DFT results

Compound, System, Method, Remark, Result
fcc Cu(110) with one adsorbed S atom per cell, 108 Å² surface cell, r²SCAN, not checked against measurements, k∥-conserving fraction of electron reflection 0.64; probability of electron reflection into another band 0.00
amorphous phase of In-Ga-Zn-O with 2:1:3 cation stoichiometry, "O atom (bonded to 2 In and 2 Zn; 2.32 Å from the defect) at interstitial H (charge -1; as a hydroxyl; nearest metals Zn at 2.4 Å, Zn at 2.6 Å, In at 2.7 Å, In at 2.7 Å and Zn at 2.8 Å)", r²SCAN, "such values missed their lab check; a learned potential made the glass; it may ionize in a larger cell; metals trap two of the electrons, and in HSE06 such forms are almost never as stable as charge +1; includes a lasting rearrangement of the glass", electric quadrupole coupling constant C_Q of the O-17 nucleus 2.66 MHz; electric field gradient asymmetry parameter 0.70
single PtSe₂ sheet on a polar monolayer Ga₂S₃ substrate of the α-In₂Se₃ structure type, "1×1 cell on a 1×1 polar layer, mismatch taken up by the polar layer, as its dipole flips from pointing away from PtSe₂ to pointing at it", optB86b-vdW, not checked against measurements, change in total energy per unit area 2.21 meV/Å^2; change in electrostatic potential difference (top vacuum minus bottom vacuum) 2.435 V; change in the site-averaged electrostatic potential difference (PtSe₂ minus polar layer) 1.105 V
an O vacancy in a stack of monoclinic HfO2(010) between Mo(110) electrodes with 5.6 more O per nm², "4.3 Å from the electrode's outer plane at interface 2, in the monoclinic HfO2, at a site bonded to 4 Hf, 9.4×10¹³ per cm²", HSE06, one site in one model; only metastable here, shortest distance between Hf atoms across the vacancy 3.36 angstrom
amorphous Al2O3 with 7.2 OH per nm², "N atom (bonded to 3 C; one of 2 alike) of intact adsorbed 1,3-dimethylimidazol-2-ylidene, coverage 0.90 per nm²", HSE06 ΔSCF on r²SCAN+rVV10 geometries, "one small patch, and a learned potential made the glass; the surface is metastable, as it has a lower form", nitrogen 1s ionisation energy referred to the adsorbate-free surface's vacuum level after calibration against a single measured line 406.78 eV
sublimation 1/2 In2(C7H17N2O)2(Me)4(s) → InC9H23N2O(g) (C7H17N2O has SMILES CN(C)CC([O-])CN(C)C), "molecular crystal, space group P-1, 1 formula unit per primitive cell, an ordered model of a disordered crystal", rev-vdW-DF2, this method missed its lab check on differences between like compounds; this functional's sublimation energies depend on the pseudopotentials, sublimation energy at 0 K without ZPE 154.6 kJ/mol; ΔH_subl at T = 298 K 150.1 kJ/mol
NiAl(110) (clean surface), "surface Al atom (bonded to 6 Ni and 2 Al, and to N of the adsorbate; 0.2 Å above the adsorbate-free surface's top heavy atom) beside intact adsorbed NH3, coverage 1.08 × 10¹⁴ cm⁻²", r²SCAN+rVV10, -, minimum Al–Ni bond length 2.51 angstrom; distance from Al to its farthest bonded Ni neighbor 2.67 angstrom; smallest bond length d(Al–Al) 2.88 angstrom; Al-Al bond length (max) 2.89 angstrom; d(Al–N_ads) 2.07 angstrom
gaseous [V(NEtMe)4]2, -, ωB97M-V//PBE0-D3(BJ), spin-contaminated; a ground state's spin is unsure, electronic ground-state spin multiplicity 1
SiClOC(CH₃)(CHC(CH₃)(O))_ad → acac_ad + SiCl_ad on CoSi₂(111) (Si termination), acac: acetylacetonate, r²SCAN+rVV10//rev-vdW-DF2, the same calculation in rev-vdW-DF2 missed its lab check, activation barrier relative to the adsorbed reactant 1.27 eV
RuAl(110) (clean surface), "C atom (in CH3In; bonded to 3 H and In) of reacted InMe3 (split into CH3In (on Al and Ru) and 2 × CH3 (on Al and Ru)), coverage 1.00 × 10¹⁴ cm⁻²", PBEsol ΔSCF on r²SCAN+rVV10 geometries, "not checked against measurements; other products may be lower; a charge-transfer final state, so the main line may lie higher", "C 1s core-electron binding energy shift (ΔCEBE) from C attached to 3 H and one In in gaseous Me3In, with the substrate's pre-adsorption work function φ added -0.83 eV"
gas-phase dissociative ionization e⁻ + SeH(OEt) → SeH⁺ + OEt + 2 e⁻, -, B2GP-PLYP-D3(BJ)//ωB97X-D3(BJ), not checked against measurements; a structure keeps a stray imaginary mode, 0 K thermochemical limit for the reaction 11.85 eV
antipolar orthorhombic (Pbca) Hf0.5Zr0.5O2 with Ti on 12.5% of the cation sites, "stress-free, one quasi-random Hf14Zr14Ti4O64 cell", HSE06 on r²SCAN+rVV10 geometries, not checked against measurements, "shift of the highest occupied level from its position in the polar Pca2_1 phase, using anion alignment -0.10 eV; conduction band edge relative to that of the polar Pca21 phase, with levels aligned at the anions -0.11 eV"
gas-phase dissociation ZnEt(NEtMe) → Zn(NEtMe) + C2H5, -, PBE0-D3(BJ)//ωB97X-D3(BJ), not checked against measurements, BDE at 0 K 2.88 eV
α-cristobalite SiO₂(101) surface with 4.9 single silanol groups per nm², "F atom (in C2H5F4W; bonded to W) of the adsorbed product of the step O-WF5* + BEt3 → O-WEtF4* + BEt2F (earlier: WF6 binds at O-H and loses F as HF), coverage 0.61 × 10¹⁴ cm⁻²", HSE06 ΔSCF on r²SCAN+rVV10 geometries, "its lab check passed, but had no case like this; the product may have lower forms; less sure, as electrons probably drifted into a level that the hole pulls down", fluorine 1s ionisation energy referred to the adsorbate-free surface's vacuum level after calibration against a single measured line 692.01 eV
gaseous Fe(CO)4(CNMe), name: tetracarbonyl(methyl isocyanide)iron, ωB97M-V//ωB97X-D3(BJ), -, "proportion of Fe 3d character in the extra electron's orbital at the fragmented anion geometry 51 %; proportion of C 2p character in the extra electron's orbital at the fragmented anion geometry 26 %; proportion of O 2p character in the extra electron's orbital at the fragmented anion geometry 16 %; excess-electron orbital RMS radius, dissociated anion 1.6 angstrom"
reaction Ta(CH3C(CH2)(CH3)N)(N(CH3)2)3* → Ta(N(CH3)2)3* + CH3C(CH2)(CH3)N* on Si-terminated TaSi2(10-12), -, rev-vdW-DF2, "the barrier may be far too high, as the path may not begin at the reactant's lowest pose", "Ta-N bond length in the transition state (breaking bond) 2.75 angstrom; absolute value of the transition-state imaginary frequency, frozen slab 147 1/cm; total net Bader charge of the adsorbed species in the TS geometry -2.10 e; ΔZPE‡ (forward) -0.03 eV"